| compound | case | functional | remark | quadrupole coupling constant C_Q of ¹¹⁵In [MHz] |
|---|---|---|---|---|
| a-InGaZnO4 | In atom (bonded to 6 O at 2.12 to 2.43 Å), pristine structure from quench run 6 | LAK on r2SCAN geometries | such values missed their lab check, which had only other elements; a learned potential made the glass; the sign means little, as η is near 1 | -152 |